DFT results

When a neutral Si-on-Ge antisite in GeSi3O8 (P2/m) (48-atom cell, from the pure elements) is calculated with AM05 (remark: doubtful: it includes the strain energy of another functional's geometry), the energy of formation is -3.31 eV.
We ran PBE on Cu_Au in intermetallic Mg5Au (R32) (on 1 of 4 sublattice sites) (remark: doubtful) and found that its electronic density of states near the Fermi level (within about 0.4 eV) is 0.334 states/eV per atom.
Experiment gives Cu2O (cuprite, Pn-3m) an electron affinity of 3.3 eV (approximate). We ran PBEsol on the (111) surface of cuprite (dicopper oxide) (film 9.8 angstroms in thickness) and found that its conduction band minimum below the vacuum level is 4.28 eV.
When Li_i× in M'-yttrium tantalate (P2/c) (24-atom host supercell) is calculated with PBEsol (remark: doubtful: the moment doesn't fit the electron count, so bands are partly filled on this k-mesh), the net μ_spin per cell is 0.647 μB and the largest atomic spin magnetic moment is 0.183 μB.
We ran PBEsol on the (11-20) surface of TaSiC2 (R3m) (4.8 Å film) and found that its electronic density of states near the Fermi level (within about 0.2 eV) is 0.291 states/eV per atom.
Experiment gives ZrO2 (phase not stated) a band gap of 5.8 eV (indirect). We ran HSE06 on anatase-type zirconium oxide and found that its calculated band-gap energy is 5.53 eV.
We ran PBEsol on the (100) surface of InGa2Sb3 (indium gallium antimonide) (Imm2) (film 4.4 angstroms in thickness) and found that its mean NN distance is 2.642 Å, its z_max − z_min of the slab's atomic positions is 2.824 Å and its separation of the closest pair of atoms is 2.607 Å.
When Li_Zn in Mg3Zn2CdO6 (magnesium zinc cadmium oxide) (P31m) (on 1 of 6 sublattice sites) is calculated with r2SCAN+rVV10, the energy of substitution is 1.20 eV.
When N_O in Tl2CO (P3m1) (on 1 of 9 sublattice sites) is calculated with PBEsol, the unit cell dimension a is 3.752 Å, the c-axis lattice parameter is 5.950 Å, the mean dopant-site bond length (CN = 4) is 2.264 Å and the relative change in volume per atom is -0.345 %.
We ran r2SCAN on V_Na× (site 1 of 3) in Na14Mn2O9 (sodium manganese oxide) (P-3) (25-atom host supercell) and found that its net μ_spin per cell is 9 μB and its largest atomic spin magnetic moment is 4.355 μB.
When a two-dimensional structure of TiSnS4 (titanium tin sulfide) (P2/m) (number of layers: 2) is calculated with LDA, the E_vac − E_F is 6.54 eV.
When the matlockite PbFCl(100) surface (film 10.0 angstroms in thickness) is calculated with PBEsol, the ionization potential is 6.23 eV.
When the cobalt aluminide(10-10) surface (R-3m) (film 6.2 angstroms in thickness) is calculated with PBEsol, the E_vac − E_F is 4.35 eV.
We ran PBEsol on the LiAsSe2(010) surface (Cc) (film 8.1 angstroms in thickness) and found that its mean NN distance is 2.436 Å, its z_max − z_min of the slab's atomic positions is 5.541 Å and its separation of the closest pair of atoms is 2.321 Å.
When V_Se× (next to 2 Hf and 1 Ta) in a sheet of HfZrTaSe6 (hafnium zirconium tantalum selenide) (27-atom host supercell) is calculated with PBEsol (remark: doubtful), the E_vac − E_F is 4.93 eV.
Experimentally, Al0.5In0.5N (alloy, wurtzite, P63mc) has an optical gap of 2.56 eV (film, sputtered on sapphire, degenerate n-type 10^20-10^21 cm-3, Burstein-Moss shifted). We ran r2SCAN on Al_i× in AlInN2 (aluminum indium nitride) (R3m) (28-atom host supercell) and found that its calculated largest E_g near the Fermi energy is 1.081 eV and its calculated ε(lowest unoccupied) − ε(highest occupied) is 0.000 eV.